crystal, case, theory, remark, thermochemical threshold energy at 0 K [eV]
the gas-phase ion-pair formation e⁻ + SiMe3F → SiMe2F⁺ + CH3⁻ + e⁻, -, PBE0-D3(BJ)//ωB97X-D3(BJ), not checked against measurements, 10.77
the gas-phase ion-pair formation e⁻ + Cu(acac)(NH3) → Cu(NH3)⁺ + acac⁻ + e⁻, acac: acetylacetonato, PBE0-D3(BJ)//ωB97X-D3(BJ), not checked against measurements, 7.08
the gas-phase dissociative electron attachment e⁻ + SiH2Me2 → SiHMe2 + H⁻, -, r²SCAN-D4//ωB97X-D3(BJ), not checked against measurements, 3.10
the gas-phase dissociative ionization e⁻ + MgFCl → MgF⁺ + Cl + 2 e⁻, -, CCSD(T)//ωB97X-D3(BJ), not checked against measurements, 12.53
process CFClBr(g) + e⁻ → CFCl(g) + Br⁺(g) + 2e⁻, -, PBE0-D3(BJ)//ωB97X-D3(BJ), not checked against measurements, 13.89
Cl-atom loss on electron ionization of gaseous TaFCl (products: TaF⁺ + Cl + 2 e⁻), -, PBE0-D3(BJ)//ωB97X-D3(BJ), not checked against measurements; a ground state's spin is unsure, 12.62
gas-phase dipolar dissociation e⁻ + Rh(CO)₂(NO) → Rh(CO)(NO)⁻ + CO⁺ + e⁻, -, r²SCAN-D4//ωB97X-D3(BJ), not checked against measurements, 13.89
gas-phase dissociative electron attachment e⁻ + ZnCl(OMe) → Zn(OMe) + Cl⁻, -, B2GP-PLYP-D3(BJ)//ωB97X-D3(BJ), not checked against measurements, 0.89